First-principles data

compound  space group  method  result
SnRu7O16  Cmmm  DFT (r2SCAN)  atomic volume 10.7 A^3/atom
KNa13LaTcSi4O20  I-4  DFT (r2SCAN)  ΔHf -2.35 eV atom⁻¹